Calculations on the (001) face of NaCl-type hafnium carbide (7.0 Å thin film) with DFT-PBE yield a density of states within about 0.2 eV of the Fermi level of 0.161 states/eV per atom.

Calculations on a two-dimensional crystal of titanium(III) oxychloride (TiOCl) [Pmmn] (layer count 2) with r2SCAN+rVV10 yield a density of states within about 0.2 eV of the Fermi level of 0.498 states/eV per atom.

Calculations on PdAu [R-3m] with DFT-PBE (remark: doubtful) yield a density of states within about 0.2 eV of the Fermi level of 0.660 states/eV per atom.

With DFT-r2SCAN, we obtain for Ta2ZrC3 [Immm] a density of states within about 0.2 eV of the Fermi level of 0.278 states/eV per atom.